Within rev-vdW-DF2//r2SCAN+rVV10, the reaction BCl3(g) + H* → BCl2* + HCl(g) (exchange with a surface group; the two bonds swap partners) at a surface Si atom at a step's edge on hydrogen-terminated Si(001)-2×1 surface with SB steps in the non-rebonded configuration (4.73 nm² cell) (remark: not checked against measurements) is found to have an adsorption energy before reaction (negative if bound) of -0.30 eV, a reaction energy (from the separated reactants to the separated products) of 0.56 eV, a reaction energy (from the separated reactants to the adsorbed products, before desorption) of 0.38 eV and a desorption energy of the gaseous product of 0.18 eV.